First-principles data

| Crystal | Symmetry | System | Theory | Remark | Result |
|---|---|---|---|---|---|
| OH-terminated amorphous InGaZnO$_4$ (6.9 OH nm⁻²) | - | C atom (bonded to O and 2 C, and to O of the surface) of intact adsorbed hexafluoroacetylacetone (enol), adsorbed at a surface density of 0.86 × 10¹⁴ per cm² | r²SCAN on r²SCAN+rVV10 geometries | one small patch, and a learned potential made the glass; the surface is metastable, as it has a lower form; at best metastable, as a reacted form is lower; a bond of the surface opens | Bader charge of C (ground state) 1.12 e; Bader charge of C (with the core hole, counting its charge) -0.03 e; adsorbate's gain of Bader electrons with the core hole (which overstates the charge transfer) 0.62 |
| bare W(110) versus amorphous Si$_3$N$_4$ with 4.3 NH$_2$ and 4.3 NH per nm² | - | initial uptake of HfCl4 after the inhibitor benzaldehyde (100 Pa; a full layer wherever it stays), precursor partial pressure 10 Pa | transition-state theory on r²SCAN+rVV10 (no better than guessing on published processes) | this method missed its lab check on sticking probabilities; first steps on ideal surfaces, not a film's selectivity; one patch of a glass that a learned potential made; the slab has a lower form; this approach missed its lab check on selectivity; uptake on Si3N4 may be too high; uptake on W(110) is rough | log10 of the uptake rate on W(110) over that on Si3N4 (150 °C) 0.0 |
| NH adsorbed on TiN(111), with a full layer of NH in the places of the next N | - | coverage 1.08 per nm², intact | vdW-DF2 | not checked against measurements; an idealized termination; a bond of the surface opens | adsorption energy (negative if bound) -3.43 eV |
| intermediate in the gas-phase formation of HfHF$_3$ and Al(CH$_3$)$_2$F from HfF$_4$ and AlH(CH$_3$)$_2$ via ligand exchange | - | S = 0, new bonds formed and old bonds not yet broken | ωB97X-D3(BJ) | - | entropy at 298 K and 1 bar relative to the separated reactants -161.4 J/(mol K); Hf-Al distance (additional bond between the two reactants) 3.02 Å; Hf-Al Mayer bond order (additional bond between the two reactants) 0.17; total Hirshfeld charge on the first reactant's atoms -0.05 e |
| bare Cu(111) | - | reaction AlMe2(OiPr) → AlMe(OiPr)* + Me* (AlMe2(OiPr) = isopropoxodimethylaluminium), 0.88 nm² cell, gas at 10 Pa | transition-state theory on r²SCAN+rVV10 | this method missed its lab check on sticking probabilities | log10 of the prefactor of the reaction from the adsorbed state in s⁻¹ (250 °C) 12.6; log10 of the rate constant of the reaction from the adsorbed state in s⁻¹ (250 °C) 9.5 |
| bare Si(100), with buckled dimers (p(2×2)) | - | C atom (in C9H24HfN3; bonded to 2 H, N and C; one of 3 alike) of the adsorbed product of the step Hf(NEtMe)4 → Hf(NEtMe)3* + NEtMe*, coverage 0.85 per nm² | HSE06 ΔSCF on r²SCAN+rVV10 geometries | not checked against measurements; the product may have lower forms | core-level C 1s binding-energy shift (relative to C bonded to 2 H, N and C in gaseous Hf(NEtMe)4) 0.14 eV |
| Rh(PF$_3$)$_2$ → Rh(PF$_3$) + PF$_3$ (gas phase) | - | - | PBE0-D3(BJ)//ωB97X-D3(BJ) | not checked against measurements | bond dissociation energy at 0 K 1.58 eV |
| cubic InP | #216 | ruthenium dopant on an indium site (RuIn), N$_{defect}$ = 1e20 cm^-3, charge state +1, free-carrier scattering omitted | r²SCAN + T-matrix and Boltzmann transport | this method missed its lab check on dopants that give free carriers; the defect's scattering is probably a little low | mean phonon-defect scattering rate from the force-constant change alone (0.5 THz) 0.013 ns⁻¹; mean phonon-defect scattering rate from the force-constant change alone (1 THz) 0.42 ns⁻¹; mean phonon-defect scattering rate from the force-constant change alone (1.5 THz) 7.9 ns⁻¹; mean phonon-defect scattering rate from the force-constant change alone (2 THz) 37 ns⁻¹; mean phonon-defect scattering rate from the force-constant change alone (3 THz) 41 ns⁻¹ |
| splitting of chemisorbed SiClI into adsorbed SiCl and an iodine adatom on Si-terminated CoSi$_2$(111) | - | - | r²SCAN+rVV10//rev-vdW-DF2 | the same calculation in rev-vdW-DF2 missed its lab check; the saddle has no imaginary mode on a rigid slab | activation barrier from the adsorbed reactant 0.23 eV |
| t-ZrO$_2$ (P42/nmc) | - | at zero stress | r²SCAN+rVV10 | - | shortest edge of the pseudocubic cell 5.082 Å; middle edge of the pseudocubic cell 5.082 Å; longest edge of the pseudocubic cell 5.201 Å |
| amorphous oxide with a metal composition of In:Ga:Zn = 1:1:2 | - | Ga atom (bonded to 4 O; 3.62 Å from the defect) at an O vacancy holding two H (charge +2; as one H on metal and a hydroxyl; the missing O was bonded to 1 In and 3 Zn; nearest metals Zn at 2.0 Å, Zn at 2.0 Å, In at 2.1 Å, Zn at 2.4 Å and Zn at 3.6 Å) | r²SCAN | such values missed their lab check; a learned potential made the glass; the sign means little, as η is near 1 | quadrupole coupling C_Q of ⁷¹Ga -18.0 MHz; field-gradient asymmetry η 0.90 |
| O vacancy in the vicinity of the a-In$_3$GaZn$_2$O$_8$/a-Al$_2$O$_3$ interface | - | interface 1, depth 2.0 Å into a-Al$_2$O$_3$, CN(Al) = 2, CN(In) = 1 | TASK | one site in one model; a metastable level in HSE06; includes a wider rearrangement of the stack; not converged with the cell's size; the same calculation in HSE06 missed its lab check | transition level above valence band of amorphous In3GaZn2O8 (+1/0) 1.53 eV |
| amorphous SiO$_2$ surface with an OH density of 4.1 nm⁻² | - | reaction O-[C3H9Si]* + TaCl5 → O-TaCl4* + [C3H9Si]Cl at a full inhibitor layer of (dimethylamino)trimethylsilane (bound by SiMe3(NMe2) + H* → SiC3H9* + C2H7N; 2.8 per nm²), less one molecule per cell,, A = 1.45 nm² per cell | r²SCAN+rVV10 | one patch of a glass that a learned potential made; the slab has a lower form | Bader charge of the reacting O atom at the transition state -1.51 e; Bader charge of the reacting Si atom at the transition state 2.84 e; Bader charge of the reacting Ta atom at the transition state 2.70 e; Bader charge of the reacting Cl atom at the transition state -0.60 e |
| cubic SrTiO$_3$ | - | gallium dopant on a strontium site (GaSr), chemical potentials referenced to the elemental phases | r²SCAN with HSE06 band edges | not checked against measurements | formation energy with Fermi level in mid gap 4.27 eV; most stable charge with Fermi level in mid gap 1 e |
| reaction Mo(N(CH3)2)4* → Mo(N(CH3)2)3* + N(CH3)2* on Mo(321) | - | - | optB88-vdW//rev-vdW-DF2 | this method puts whole depositions too far uphill | reaction energy (each species adsorbed separately) -2.20 eV |
| clean Ru(0001) | - | ordered monolayer of the amine C4H11N (R-NH2 → RNH2*, R = butyl) | rev-vdW-DF2 | not checked against measurements; a small difference, which magnifies errors | reaction energy per added molecule (on going from 3.97 to 4.54 per nm², negative if favourable) -0.9 eV; reaction energy per added molecule (on going from 4.54 to 5.29 per nm², negative if favourable) -1.2 eV |
| an isolated pair of neutral V and La atoms | - | lowest electronic state found, spin-unrestricted | scalar-relativistic r²SCAN | spin-contaminated, so the true ground state's may differ | net number of unpaired spins (0.8 Å apart) 0.00; net number of unpaired spins (1.3 Å apart) 0.00; net number of unpaired spins (1.4 Å apart) 0.00; net number of unpaired spins (1.5 Å apart) 0.00; net number of unpaired spins (1.6 Å apart) 0.00; net number of unpaired spins (1.8 Å apart) 0.00 |
| ZB GaN containing 4.17% magnesium and 4.17% titanium (cation basis) | - | fully relaxed Ga$_{44}$Mg$_2$Ti$_2$N$_{48}$ supercell, one special quasi-random structure | PBEsol | not checked against measurements | lattice constant a 4.510 Å |
| porous organosilicate glass (SiCOH) with two methyl groups to three Si (modelled as Si27C18O45H54) | - | one H2O molecule, at one cell's bottleneck, centred 2.07 Å from the nearest atom of the undisturbed glass, closest contact H to O 1.98 Å | rev-vdW-DF2 on r²SCAN+rVV10 geometries | the same calculation in r2SCAN+rVV10 missed its lab check on average over such films; the glass is a bond-switching model | barrier to permeation (highest point of the easiest path through the glass, relative to the free gas) -0.27 eV; barrier to diffusion (highest point of the easiest path through the glass, relative to the lowest site) 0.16 eV |
| gaseous CF2BrCF2Br⁺ | - | doublet, cation of: 1,2-dibromotetrafluoroethane | ωB97X-D3(BJ) | - | Hirshfeld charge on each Br atom 0.34 e; Hirshfeld charge on each C atom 0.16 e; Hirshfeld charge on each F atom 0.00 e; Hirshfeld spin population on each Br atom 0.50; Hirshfeld spin population on each C atom 0.01; Hirshfeld spin population on each F atom 0.00 |
| OH-terminated amorphous HfO$_2$ (6.7 OH nm⁻²) | - | N atom (bonded to H and 2 C, and to Hf of the surface) of intact adsorbed HNMe2, adsorbed at a surface density of 0.84 × 10¹⁴ per cm² | PBEsol ΔSCF on r²SCAN+rVV10 geometries | not checked against measurements; one small patch, and a learned potential made the glass | core-level N 1s binding-energy shift (relative to N bonded to H and 2 C in gaseous HNMe2) -0.19 eV |
| OH-terminated amorphous Al$_2$O$_3$ (7.2 OH nm⁻²) | - | N atom (bonded to 2 H and C, and to Al of the surface) of intact adsorbed tBuNH2, adsorbed at a surface density of 0.90 × 10¹⁴ per cm² | HSE06 ΔSCF on r²SCAN+rVV10 geometries | one small patch, and a learned potential made the glass; the surface is metastable, as it has a lower form | core-level N 1s binding energy (from the vacuum level of the adsorbate-free surface, calibrated to one measured line) 405.74 eV |
| bare W(110) | - | reaction AlMe2(OiPr) → AlC4H10O* + CH3* (AlMe2(OiPr) = isopropoxodimethylaluminium) at a full inhibitor layer of butanethiol (bound by BuSH → C4H9* + S* + ½ H2; 2.7 per nm²), less one molecule per cell,, 1.48 nm² cell, gas at 10 Pa | transition-state theory on rev-vdW-DF2//r²SCAN+rVV10 | not checked against measurements; with estimated vibrations | Arrhenius activation energy of the reaction from the adsorbed state (250 °C) 0.28 eV; log10 of the rate constant of the reaction from the adsorbed state in s⁻¹ (250 °C) 10.4; log10 of the reverse rate constant in s⁻¹ (250 °C) 9.9; log10 of the forward rate per site in s⁻¹, ignoring the reverse reaction (250 °C) 4.3 |
| inward diffusion of N at the ferromagnetic Co(0001) surface | - | 2.1 N atoms/nm², from its most stable site up to 2.15 Å deep to that 2.15 to 4.3 Å deep | RPBE + harmonic transition-state theory on rescaled rev-vdW-DF2 geometries and vibrations | - | log10 of the rate constant in s⁻¹ (200 °C) -1.5; log10 of the rate constant in s⁻¹ (300 °C) 1.0; log10 of the rate constant in s⁻¹ (400 °C) 2.8 |